First-principles data

1. EuNi5 [P6/mmm, no. 191]: r2SCAN meta-GGA energy of the lowest plasmon mode 7.88 eV
2. OTi6 [P-31m, no. 162]: r2SCAN meta-GGA energy of the lowest plasmon mode 8.93 eV, width of the hyperbolic frequency range 0.00 eV
3. In3N2Zr7 [Cmmm, no. 65]: r2SCAN meta-GGA energy of the lowest plasmon mode 15.08 eV, width of the hyperbolic frequency range 0.00 eV
4. Co3Ga2Ge [Cmmm]: r2SCAN meta-GGA energy of the lowest plasmon mode 20.02 eV, width of the hyperbolic frequency range 0.00 eV
5. Be22W [Fd-3m, no. 227]: r2SCAN meta-GGA energy of the lowest plasmon mode 19.79 eV
6. BiSb2Te4 [R-3m, no. 166]: r2SCAN+rVV10 energy of the lowest plasmon mode 15.41 eV
7. HfTaW [Imma, no. 74]: r2SCAN meta-GGA energy of the lowest plasmon mode 20.04 eV, width of the hyperbolic frequency range 0.00 eV
8. AuCaSi3Y [Fmmm, no. 69]: r2SCAN meta-GGA energy of the lowest plasmon mode 14.07 eV